DFT results

Crystal & Symmetry & Case & Functional & Result \\
\hline
Zr2MoAu & P4/mmm, #123 & - & WC & density of states within about 0.2 eV of the Fermi level 0.790 states/eV per atom; mean Fermi velocity 3.961 10⁵ m/s \\
TiNb2Al & P42/mmc, #131 & - & optB88-vdW & density of states within about 0.2 eV of the Fermi level 1.351 states/eV per atom \\
ZnPt2In & Pmm2, #25 & (010)-plane biaxial strain: +1% & LDA (VWN) & density of states within about 0.2 eV of the Fermi level 0.279 states/eV per atom; mean Fermi velocity 10.13 10⁵ m/s \\
Sc2CuPd & Fm-3m & - & PBEsol & density of states within about 0.2 eV of the Fermi level 0.731 states/eV per atom; mean Fermi velocity 4.900 10⁵ m/s; Drude plasma energy (mean over directions) 5.614 eV; resistivity times mean free path, ρλ (mean over directions) 8.544 10⁻¹⁶ Ω m² \\